twin boundary on the (-201) plane of β-Ga$_2$O$_3$ by GGA-PBEsol (remark: from thin grains and few k-points, so it can be tenths of an eV off) → calculated Eg 2.13 eV
gallium monoarsenide (F-43m), ordered alloy with Mg on 1 of 8 Ga sites, charge-neutral Ga$_7$MgAs$_8$ cell with F-43m symmetry, sheared on the (111) plane in the [11-2] direction, remaining stresses relaxed to zero by r2SCAN meta-GGA (remark: on a k-mesh that may miss the band edges) → calculated energy gap between the highest occupied and lowest unoccupied states at 35% shear strain (vanishing if the guest species supplies carriers) 0.00 eV